Simulation summary

HSE06 gives Ta5Sb in Cmmm a density of states within about 0.2 eV of the Fermi energy of 0.515 states/eV per atom.
PBEsol gives HfMnCoRh in F-43m a second-order elastic constant C12 of 163.3 GPa, a second-order elastic constant C44 of 90.88 GPa, a largest local magnetic moment (spin contribution) of 3.517 μB, a Voigt-Reuss-Hill Poisson ratio ν_VRH of 0.353, a polycrystalline longitudinal sound velocity of 4.797 km/s and a polycrystalline transverse sound velocity of 2.285 km/s.
MGGAC predicts that Sc2AsS in R-3m has a density of states within about 0.2 eV of the Fermi energy of 0.360 states/eV per atom and an average Fermi velocity of 6.496 10⁵ m/s.
HSE06 gives Zr2Hf2S7Se in Cm (pressurized to 2 GPa) a longest center-to-vertex distance in the Hf coordination polyhedron of 2.659 angstrom and a ΔV/V0 of -4.033 %.